DFT results

[RPBE on r²SCAN geometries] NbB2 (P6/mmm), interstitial V (remark: not checked against measurements; it pushes an atom of B off its site): V defect formation energy (reference: elemental bulk V) = 7.77 eV
[r²SCAN on r²SCAN+rVV10 geometries] CaMgSi2O6 (amorphous), one N2 molecule (remark: not checked against measurements; a learned potential made the glass; in some cells a lower path may be missing): median permeation activation energy EP (5 cells, maximum along the most favorable pathway through the glass, measured from the free gas) = 2.22 eV, median diffusion barrier over 5 cells (highest point on the lowest-barrier path through the glass, relative to the lowest-energy site) = 2.05 eV
[LAK on r²SCAN geometries] a-Ga2O3, O atom (bonded to 3 Ga; to 4 Ga without the defect; 1.97 Å from the defect) at an O vacancy (charge 0; the missing O was bonded to 3 Ga; nearest metals Ga at 2.1 Å, Ga at 2.1 Å, Ga at 2.3 Å, Ga at 3.0 Å and Ga at 3.2 Å) (remark: such values missed their lab check; a learned potential made the glass): nuclear quadrupole coupling constant C_Q of ¹⁷O = 4.69 MHz
[HSE] rutile (titanium(IV) oxide), osmium substituting for titanium (Os_Ti), spin magnetic moments of 3 and 2 μB in charge states +1 and 0, respectively (remark: depends on the cell's size): mass-weighted displacement ΔQ between charge states +1 and 0 = 2.39 amu^½ Å, largest atomic displacement between the +1 and 0 charge states = 0.13 Å